First-principles data

When Al(CH3)2 adsorbed on Al/Sc-terminated Al3Sc(111) precovered with 2.5 (MeCp) per nm² (periodic surface cell of 2.03 square nanometres) is calculated with RPBE//rev-vdW-DF2 (remark: the same calculation in rev-vdW-DF2 missed its lab check on clean surfaces; the surface itself rearranges; may include a further rebuilding of the surface), the formation energy (against Al(s), CH4(g) and H2(g)) is 1.92 eV. We ran RPBE//rev-vdW-DF2 on Rh(cyclo[CH2CHCHCHCHCH])(MeCp) adsorbed on Rh(100) (remark: the same calculation in rev-vdW-DF2 missed its lab check; a bond is so stretched that an adsorbate may be little more than its pieces) and found that its formation energy (against Rh(s), CH4(g) and H2(g)) is 13.37 eV. When interstitial chlorine in amorphous In2O3 (averaged over sites, EF = CBM, ½Cl2 reference) is calculated with HSE06 (remark: a learned potential made the glass; not checked against measurements), the formation energy (charge -1) is -0.27 eV. When CH3CCHCCH3/Ni2Al3(10-11) (Al-terminated) is calculated with r²SCAN+rVV10//rev-vdW-DF2 (remark: the same calculation in rev-vdW-DF2 missed its lab check), the formation energy (against CH4(g) and H2(g)) is 4.25 eV. We ran RPBE//rev-vdW-DF2 on Hf(HCl)Cp(NH) adsorbed on Hf/N-terminated HfN(100) (remark: the same calculation in rev-vdW-DF2 missed its lab check; some starts fell apart, so it may be short-lived) and found that its formation energy (against Hf(s), CH4(g), HCl(g), NH3(g) and H2(g)) is 5.78 eV. When CH2OH adsorbed on Ru(10-15) precovered with 5.9 C2H5 per nm² (1.35 nm² cell) is calculated with rev-vdW-DF2 (remark: this method missed its lab check on clean surfaces; the layer rearranges into a higher form than its reference, and a lower one may exist; the layer has a lower arrangement that the search missed; the search may have missed a lower arrangement of the layer), the formation energy (against CH4(g), H2O(g) and H2(g)) is 1.25 eV and the change in adsorption energy from the clean surface (positive if weaker) is 0.89 eV. We ran rev-vdW-DF2 on SiFI2 adsorbed on Si-terminated ZrSi2(021) (c < a < b) (remark: this method missed its lab check) and found that its formation energy (against HF(g), SiH4(g), HI(g) and H2(g)) is -3.82 eV. We ran optB88-vdW//rev-vdW-DF2 on CHOH adsorbed on Mo(110) precovered with 1.1 PhMe per nm² (periodic surface cell of 1.75 square nanometres) (remark: the same calculation in rev-vdW-DF2 missed its lab check on clean surfaces) and found that its formation energy (against CH4(g), H2O(g) and H2(g)) is 1.12 eV. We ran rev-vdW-DF2 on CN adsorbed on (110)-oriented, Al/Co-terminated CoAl after prior adsorption of 3.3 I atoms per nm² (periodic surface cell of 0.91 square nanometres) (remark: this method missed its lab check on clean surfaces) and found that its formation energy (against CH4(g), NH3(g) and H2(g)) is 1.46 eV and its change in adsorption energy from the clean surface (positive if weaker) is -0.17 eV. When atomic H adsorbed on Ni-terminated δ-Ni2Si(100) (axes b < a < c) precovered with 22.9 Ni per nm² (periodic surface cell of 1.05 square nanometres) is calculated with optB88-vdW//rev-vdW-DF2 (remark: the same calculation in rev-vdW-DF2 missed its lab check on clean surfaces), the formation energy (against H2(g)) is -0.42 eV and the change in adsorption energy from the clean surface (positive if weaker) is -0.20 eV. We ran r²SCAN+rVV10//rev-vdW-DF2 on Al(CH3) adsorbate on Al/Cu-terminated θ-phase CuAl2(101) (remark: the same calculation in rev-vdW-DF2 missed its lab check) and found that its formation energy (against Al(s), CH4(g) and H2(g)) is 0.13 eV. We ran HSE06 (relaxed in HSE06) on self-trapped holes (a peroxide at charge +2) in amorphous Ga-Zn oxide (Ga:Zn = 1:2) (average over VBM sites, EF at the CBM, referenced to the pristine film) (remark: a learned potential made the glass; not checked against measurements, and a related check on crystals missed) and found that its formation energy (charge +2) is 4.33 eV and its formation energy (charge +1) is 2.41 eV. We ran r²SCAN on interstitial H near the interface of Si3N4 on the polar faces of Al0.25Ga0.75N (2.0 Å into the amorphous Si3N4 from interface 2, the N face, (000-1), of Al0.25Ga0.75N against Si3N4, bonded to 1 N at charge +1, bonded to 1 N at charge -1, Fermi level at the VBM of Al0.25Ga0.75N, against H2 molecules) (remark: one site in one model; includes a wider rearrangement of the stack; the defect moves or rebonds away from this site; the H stays a proton, with its electrons on the stack's own atoms; not converged with the cell's size; not checked against measurements) and found that its formation energy (charge -1) is 0.79 eV. We ran optB88-vdW//rev-vdW-DF2 on SiHI2_ad on the Si termination of tetragonal MoSi2(112) already bearing I adatoms at an areal density of 5.6 nm⁻² (periodic surface cell of 1.24 square nanometres) (remark: the same calculation in rev-vdW-DF2 missed its lab check on clean surfaces; the surface itself rearranges; the layer rearranges into a higher form than its reference, and a lower one may exist; the search may have missed a lower arrangement of the layer) and found that its formation energy (against HI(g), SiH4(g) and H2(g)) is -1.52 eV. When interstitial oxygen in amorphous InGaZnO4 (relative to (1/2)O2 with EF at the CB minimum, site whose relaxed q = 0 state is a peroxy group, bonds in Å: first O to Ga 1.88 and Zn 2.07, second O to Zn 2.00 and 2.22) is calculated with DD-PBE0 (remark: a learned potential made the glass; not checked against measurements, and a related check on crystals missed; one site in one model; includes a lasting rearrangement of the glass), the formation energy (charge -2) is -1.97 eV. We ran optB88-vdW//rev-vdW-DF2 on OH on the Al/Cu-terminated η2-CuAl(001) surface, with a the longest and b the shortest cell axis (remark: the same calculation in rev-vdW-DF2 missed its lab check) and found that its formation energy (against H2O(g) and H2(g)) is -1.57 eV. We ran r²SCAN+rVV10//rev-vdW-DF2 on Al(C2H5)Cl on Al-terminated D0₂₃-ZrAl3(110) (remark: the same calculation in rev-vdW-DF2 missed its lab check) and found that its formation energy (against Al(s), CH4(g), HCl(g) and H2(g)) is -0.85 eV. We ran rev-vdW-DF2 on CH2CCHC(CH)O adsorbed on the Al/Ru-terminated RuAl(110) surface (remark: this method missed its lab check) and found that its formation energy (against CH4(g), H2O(g) and H2(g)) is 5.17 eV. We ran HSE06 on interstitial O near the a-HfO2/a-InGaZnO4 interface (5.9 Å into the amorphous InGaZnO4 from interface 2, bonded to 1 In + 1 O + 1 Zn at charge 0, bonded to 1 Ga + 1 In + 1 Zn at charge -2, Fermi level at the VBM of amorphous InGaZnO4, against O2 molecules) (remark: one site in one model; its depth differs with its charge; not checked against measurements) and found that its formation energy (charge -1) is 3.22 eV and its formation energy (charge -2) is 4.63 eV. When W_Hf near the a-HfO2/a-InGaZn4O7 interface (0.6 Å into the amorphous HfO2 from interface 1, at a site bonded to 5 O, Fermi level at the VBM of amorphous InGaZn4O7, against bcc W and hcp Hf) is calculated with HSE06 (remark: one site in one model; a hybrid's energy for a metal is a doubtful reference; not checked against measurements), the formation energy (charge +2) is -1.01 eV and the formation energy (charge +1) is 1.91 eV. When OH adsorbed on Ir(211) precovered with 1.6 acac per nm² (1.82 nm² cell, acac: acetylacetonate) is calculated with r²SCAN+rVV10//rev-vdW-DF2 (remark: the same calculation in rev-vdW-DF2 missed its lab check on clean surfaces; the layer has a lower arrangement that the search missed; the search may have missed a lower arrangement of the layer), the formation energy (against H2O(g) and H2(g)) is -0.73 eV. When CH2CH2NH2 adsorbed on the Co/Si-terminated CoSi2(110) surface is calculated with r²SCAN+rVV10//rev-vdW-DF2 (remark: the same calculation in rev-vdW-DF2 missed its lab check), the formation energy (against CH4(g), NH3(g) and H2(g)) is 0.60 eV. When O_i defect in amorphous In-Zn oxide, cation ratio In:Zn = 1:1 (site where it relaxes to a peroxide ion at charge 0, O bonded to Zn (1.96, 2.09 Å) and its partner O to Zn (2.06 Å), In (2.13 Å), EF at the conduction band bottom, against ½O2) is calculated with r²SCAN (remark: a learned potential made the glass; not checked against measurements, and a related check on crystals missed; a single hole may be bound too weakly; one site in one model), the formation energy (charge -1) is 0.50 eV. We ran r²SCAN on an O vacancy near the interface of SiO2 on relaxed Si0.25Ge0.75(001) (4.4 Å into the amorphous SiO2 from interface 2, at a site bonded to 2 Si, Fermi level at the VBM of Si0.25Ge0.75, against O2 molecules) (remark: one site in one model; not checked against measurements) and found that its formation energy (charge 0) is 5.41 eV.